Computed values

Formula & Symmetry & Method & Direct-transition absorption onset at α = 1 × 10⁴ cm⁻¹ [eV] & Calculated absorption onset energy minus bandgap [eV] & Direct-transition absorption onset at α = 10 × 10⁴ cm⁻¹ [eV] & Direct absorption coefficient at 589 nm [per μm] & Maximum theoretical PV efficiency for a 0.5-micrometer-thick absorber (direct absorption only) [%] \\
\hline
KHSiO3 & Cmce, orthorhombic & r²SCAN shifted to the HSE06 gap & 7.24 & 0.61 & 8.41 & 0.00 & 0.0 \\
CuRbHF6 & P1, triclinic & r²SCAN shifted to the HSE06 gap & 3.09 & 0.00 & 3.26 & 0.00 & 3.5 \\